First-principles data

Calculations on ZrBeGe in P6$_{3}$/mmc, hexagonal with PBEsol yield a λ × mean-squared phonon energy of 119 meV² and an electron-phonon-coupling-weighted log-average phonon energy of 26.1 meV. Calculations on Tl$_{3}$(BH$_{4}$)Br$_{2}$ in P3m1, trigonal with r2SCAN+rVV10 yield a ρ of 5.98 g/cm^3, an energy above the convex hull of competing phases of 22 meV/atom and a cohesive energy of the solid of 2.98 eV per atom.